Simulation summary

BaPd2 [P6/mmm]
functional: MS-B86bl
theoretical bandgap energy: 0.00 eV

BrCl2I3Sc2 [P1]
functional: PET-MAD-S 1.6+D3(BJ) (machine-learned potential)
formation energy per atom: -2.05 eV atom⁻¹